Task: estimate the rev-vdW-DF2 result for ordered MoS0.4Se0.8Te0.8 (P3m1, No. 156).
Answer: density 6.977 g/cm3, mean nearest-neighbour (NN) spacing 2.585 angstrom, unit-cell parameter a 3.357 angstrom, c-axis lattice parameter 33.42 angstrom and Mo-site bond length averaged over the 6 nearest neighbours 2.610 angstrom

Task: estimate the GGA-PBEsol result for Hf2W (C2/m, No. 12).
Answer: density 15.58 g/cm3, mean nearest-neighbour (NN) spacing 2.753 angstrom, unit-cell parameter a 10.11 angstrom, unit cell dimension b 4.721 angstrom, c-axis lattice parameter 5.843 angstrom and angle between the a and c axes of the conventional cell 124.2 degrees

Q: What does r²SCAN give for Nb3Mo5 (P4/mmm)?
A: The density is 9.585 g/cm3, the mean nearest-neighbour (NN) spacing is 2.749 angstrom, the unit-cell parameter a is 3.198 angstrom, the c-axis lattice parameter is 12.85 angstrom and the Nb-site bond length averaged over the 14 nearest neighbours is 2.963 angstrom.

In experiments on RuS2 (phase not stated), the density is 6.14 g/cm³ (powder, black precipitate from aqueous solution).
Task: estimate the r²SCAN result for ruthenium disulphide (RuS2) (P42/mnm, No. 136).
Answer: density 5.277 g/cm3, mean nearest-neighbour (NN) spacing 2.320 angstrom, unit-cell parameter a 5.339 angstrom, c-axis lattice parameter 3.646 angstrom and S-site bond length averaged over the 3 nearest neighbours 2.329 angstrom

Q: What does r²SCAN+D3(BJ) give for copper(I) orthovanadate (Cu3VO4) (P-3m1, No. 164)?
A: The density is 5.293 g/cm3, the mean nearest-neighbour (NN) spacing is 1.797 angstrom, the unit-cell parameter a is 6.519 angstrom, the c-axis lattice parameter is 5.210 angstrom and the V-site bond length averaged over the 4 nearest neighbours is 1.735 angstrom.

Q: What does r²SCAN give for Au3GaTe4 (I-42m, No. 121)?
A: The density is 8.113 g/cm3, the mean nearest-neighbour (NN) spacing is 2.671 angstrom, the unit-cell parameter a is 6.186 angstrom, the c-axis lattice parameter is 12.53 angstrom and the Au-site bond length averaged over the 4 nearest neighbours is 2.703 angstrom.

Task: estimate the r²SCAN result for ordered ZnSe0.125Te0.875 (Pmm2, No. 25).
Answer: density 5.588 g/cm3, mean nearest-neighbour (NN) spacing 2.597 angstrom, unit-cell parameter a 4.286 angstrom, unit cell dimension b 8.578 angstrom, c-axis lattice parameter 12.09 angstrom and Zn-site bond length averaged over the 4 nearest neighbours 2.623 angstrom

Task: estimate the r²SCAN result for Ba2CoB2O6 (R-3m, No. 166).
Answer: density 5.491 g/cm3, mean nearest-neighbour (NN) spacing 1.701 angstrom, unit-cell parameter a 5.365 angstrom, c-axis lattice parameter 16.42 angstrom and Co-site bond length averaged over the 6 nearest neighbours 2.127 angstrom

Q: What does r²SCAN give for PdAuIn (Imma, No. 74)?
A: The density is 11.11 g/cm3, the mean nearest-neighbour (NN) spacing is 2.762 angstrom, the unit-cell parameter a is 5.734 angstrom, the unit cell dimension b is 7.339 angstrom, the c-axis lattice parameter is 5.941 angstrom and the Pd-site bond length averaged over the 10 nearest neighbours is 2.783 angstrom.

Q: What does r²SCAN give for ordered Mo0.5W0.5Ir3Ge4 (R3, No. 146)?
A: The density is 13.51 g/cm3, the mean nearest-neighbour (NN) spacing is 2.439 angstrom, the unit-cell parameter a is 7.024 angstrom, the c-axis lattice parameter is 17.38 angstrom and the Ir-site bond length averaged over the 13 nearest neighbours is 2.861 angstrom.

Task: estimate the r²SCAN result for scandium digermanate (Sc2Ge2O7) (P43212, No. 96).
Answer: density 4.539 g/cm3, mean nearest-neighbour (NN) spacing 1.813 angstrom, unit-cell parameter a 6.550 angstrom, c-axis lattice parameter 11.84 angstrom and Sc-site bond length averaged over the 7 nearest neighbours 2.198 angstrom

Q: What does r²SCAN+rVV10 give for ZrMoS2Te2 (P-6m2, No. 187)?
A: The density is 6.193 g/cm3, the mean nearest-neighbour (NN) spacing is 2.694 angstrom, the unit-cell parameter a is 3.331 angstrom, the c-axis lattice parameter is 14.13 angstrom and the Zr-site bond length averaged over the 6 nearest neighbours is 2.945 angstrom.